Formula	Symmetry	Theory	Optical absorption per unit volume of a small spherical particle in water between 400 and 700 nm [μm²/μm³]	Optical absorption per unit volume of a small spherical particle in water between 700 and 1350 nm [μm²/μm³]
tetragonal Sr2Ir4GaSi3	P-4m2, no. 115	r2SCAN	18	5.7